Computed values

Within GGA-PBEsol, a (112)-oriented surface of HgAgPd2 (I4/mmm, tetragonal) is found to have a specific surface energy of 1.22 J/m2.
Within r²SCAN, a (331)-oriented surface of C15 Be2Cu is found to have a specific surface energy of 2.56 J/m2.
A (32-51)-oriented surface of ordered Au3Sn0.5Ge1.5Si3P6 (R3m, rhombohedral) was studied in r²SCAN (remark: perhaps lowered by a distortion), where its specific surface energy equals 0.94 J/m2.
A (101)-oriented surface of GaAuTe2 (P42/mbc, tetragonal) was studied in r²SCAN+rVV10, where its specific surface energy equals 0.43 J/m2.
A (100)-oriented surface of ZnCd2O3 (Imm2, orthorhombic) was studied in r²SCAN, where its specific surface energy equals 0.92 J/m2.
A (100)-oriented surface of PtCoNaO4 (P4122, tetragonal) (no spin) was studied in r²SCAN (remark: may be polar), where its specific surface energy equals 1.89 J/m2.
Within r²SCAN, a (001)-oriented surface of ZnTlCsSiTe4 (Fdd2, orthorhombic) is found to have a specific surface energy of 0.11 J/m2.
A (010)-oriented surface of WLaB4 (Pbam, orthorhombic) was studied in r²SCAN, where its specific surface energy equals 2.06 J/m2.
A (102)-oriented surface of CdCuAgSiSe4 (I-4, tetragonal) was studied in r²SCAN, where its specific surface energy equals 0.40 J/m2.
A (110)-oriented surface of Ga5ZnTa2 (P-4m2, tetragonal) was studied in r²SCAN, where its specific surface energy equals 1.68 J/m2.
A (11-20)-oriented surface of SnGaKSi4P2 (P3m1, trigonal) was studied in r²SCAN+rVV10, where its specific surface energy equals 1.16 J/m2.
Within r²SCAN+rVV10, a (100)-oriented surface of ordered CdSb0.5As0.5 (Pca21, orthorhombic) is found to have a specific surface energy of 0.62 J/m2.
Within r²SCAN, a (101)-oriented surface of ordered Ge0.2Si0.8C (I-4m2, tetragonal) (remark: may be polar) is found to have a specific surface energy of 3.11 J/m2.
Within r²SCAN, the (041) surface of Ru5Si3 (Pbam) is found to have a specific surface energy of 2.18 J/m2.
A (100)-oriented surface of InMn (P4/mmm, tetragonal) was studied in r²SCAN, where its specific surface energy equals 0.98 J/m2.
Within r²SCAN, a (10-1)-oriented surface of Ga3O4 (C2/m, monoclinic) is found to have a specific surface energy of 0.82 J/m2.